formula  symmetry  theory  result
C6H7ClN2O2  P-1  r2SCAN+rVV10  elastic constant (C11) 27.9 GPa; elastic constant (C12) 6.0 GPa; elastic constant (C13) 35.2 GPa; elastic constant (C22) 19.2 GPa; elastic constant (C23) 9.7 GPa; elastic constant (C33) 83.5 GPa
Ca₂Rh₄PdSb₃  P4̄m2, #115  r2SCAN meta-GGA  elastic constant (C11) 138 GPa; elastic constant (C12) 83.8 GPa; elastic constant (C13) 115 GPa; elastic constant (C33) 171 GPa; elastic constant (C44) 28.7 GPa; elastic constant (C66) 40.6 GPa
TaNb₅  Cmmm, #65  r2SCAN meta-GGA  elastic constant (C44) 19.5 GPa; elastic constant (C55) 59.0 GPa; elastic constant (C66) 24.2 GPa
Cr₃SnS₈  R3̄m, #166  r2SCAN meta-GGA  elastic constant (C11) 74.9 GPa; elastic constant (C12) 29.8 GPa; elastic constant (C13) 23.9 GPa; elastic constant (C33) 87.7 GPa; elastic constant (C44) 20.2 GPa; elastic constant (C14) 3.9 GPa
SrFeP₂O₇  P2₁/c, #14  r2SCAN+U  elastic constant (C11) 125 GPa; elastic constant (C12) 52.7 GPa; elastic constant (C13) 44.5 GPa; elastic constant (C22) 144 GPa; elastic constant (C23) 36.9 GPa; elastic constant (C33) 102 GPa
BaNi  P6₃/mmc, #194  r2SCAN+rVV10  elastic constant (C11) 53.7 GPa; elastic constant (C12) 21.7 GPa; elastic constant (C13) 5.7 GPa; elastic constant (C33) 31.5 GPa; elastic constant (C44) 0.8 GPa
Ti4Ta4Mo3  C2/m  r2SCAN meta-GGA  elastic constant (C11) 260 GPa; elastic constant (C12) 161 GPa; elastic constant (C13) 131 GPa; elastic constant (C22) 258 GPa; elastic constant (C23) 130 GPa; elastic constant (C33) 257 GPa
CaZr(AsO4)2  C2/m  r2SCAN meta-GGA  elastic constant (C46) 9.7 GPa
Bi2NiMnO6  P21/c  r2SCAN+U  elastic constant (C44) 87.6 GPa; elastic constant (C55) 72.1 GPa; elastic constant (C66) 73.2 GPa; elastic constant (C15) 4.4 GPa; elastic constant (C25) 16.8 GPa; elastic constant (C35) 15.8 GPa
Ba₃Ge₅  Cmcm, #63  r2SCAN meta-GGA  elastic constant (C44) 24.1 GPa; elastic constant (C55) 28.5 GPa; elastic constant (C66) 23.0 GPa
La₂MnFeO₆  P1̄, #2  r2SCAN+U  elastic constant (C11) 249 GPa; elastic constant (C12) 133 GPa; elastic constant (C13) 127 GPa; elastic constant (C22) 239 GPa; elastic constant (C23) 126 GPa; elastic constant (C33) 277 GPa
NiRuSi  Pnma, #62  r2SCAN meta-GGA  elastic constant (C44) 108 GPa; elastic constant (C55) 101 GPa; elastic constant (C66) 127 GPa
IrPd₅Al₆  Immm, #71  r2SCAN meta-GGA  elastic constant (C44) 96.7 GPa; elastic constant (C55) 14.0 GPa; elastic constant (C66) 95.3 GPa
Ba₅Pt₂O₉(O₂)  C2/c, #15  r2SCAN meta-GGA  elastic constant (C44) 35.3 GPa; elastic constant (C55) 31.9 GPa; elastic constant (C66) 35.2 GPa; elastic constant (C15) 5.8 GPa; elastic constant (C25) 2.1 GPa; elastic constant (C35) 7.7 GPa
La₆Bi₂TeSe₃  C2/m, #12  r2SCAN+rVV10  elastic constant (C46) -11.4 GPa
Ti₄V₂Mo₅  P1̄, #2  r2SCAN meta-GGA  elastic constant (C24) 3.0 GPa; elastic constant (C25) -12.1 GPa; elastic constant (C26) -8.3 GPa; elastic constant (C34) 8.2 GPa; elastic constant (C35) 10.3 GPa; elastic constant (C36) 6.8 GPa